Simulation summary

[PBEsol] K4AuH3 in Fmmm: formation energy = -0.14 eV/atom